First-principles data

Calculations on the oxygen vacancy in α-quartz silica (P3221, #154) (charge +1, spin 1/2, about C1 symmetry, nucleus: O with 2 Si at 1.61 to 1.62 Å, 1.62 Å from the atom with the most spin, the 3rd highest in isotropic coupling's size of 3 such) with r²SCAN on HSE06 geometries (remark: this charge is never the stable one; in a test radical the isotropic part was over 25% off the all-electron value) yield a ¹⁷O isotropic hyperfine coupling constant of -57.3 MHz and a uniaxial hyperfine constant b of the oxygen-17 nucleus (A∥ = a + 2b) of -13.0 MHz.